| formula | symmetry | theory | shear modulus [GPa] | Young's modulus E [GPa] | Poisson ratio | ρ [g/cm3] | bulk modulus [GPa] | elastic anisotropy index Aᵁ |
|---|---|---|---|---|---|---|---|---|
| Sc4SiC2Bi | P-6m2, No. 187 | r²SCAN | 64.2 | 159 | 0.24 | 5.19 | 103 | 0.08 |
| Mg3PtGa3 | C2/m, No. 12 | r²SCAN | 28.6 | 74.7 | 0.30 | 6.25 | 55.0 | 4.2 |
| TbPO4 | I41/amd | r²SCAN | 64.7 | 170 | 0.32 | 5.82 | 150 | 3.6 |
| Ti4Ni2P3 | Amm2, No. 38 | r²SCAN | 108 | 272 | 0.26 | 5.67 | 187 | 0.40 |